r²SCAN run on amorphous InGaZnO4, O atom (bonded to 2 In, 1 Ga and 1 Zn at 1.84 to 2.29 Å), defect-free, quenched sample 3 (remark: such values missed their lab check; a learned potential made the glass) finished: electric quadrupole coupling constant C_Q of the O-17 nucleus = -1.59 MHz, quadrupolar asymmetry = 0.34